Simulation summary

crystal & space group & case & functional & remark & result \\
\hline
diamond cubic Si & Fd-3m & Mg on Si's site, charge 0, spin 1, about C3v symmetry, nucleus: Mg with 4 Si at 2.49 to 2.61 Å, part of the defect, 2.58 Å from the atom with the most spin & DFT-HSE06 & - & Voronoi spin population of the atom 0.226 electrons; N$_{s}$↑ − N$_{s}$↓ in the atom's PAW sphere -0.003 electrons; N$_{p}$↑ − N$_{p}$↓ in the atom's PAW sphere 0.038 electrons; atomic d spin population ρ$_{d}$ (PAW sphere) 0.007 electrons \\
4H-silicon carbide & - & P$_{C}$–H$_{i}$ center, 4H polytype, charge +1, spin 1/2, on the hexagonal site of C, about Cs symmetry, nucleus: Si with 4 C at 1.87 to 1.89 Å, 4.08 Å from the atom with the most spin, mean of 2 alike & DD-PBE0 on HSE06 geometries & this charge is never the stable one & Voronoi spin population of the atom 0.009 electrons \\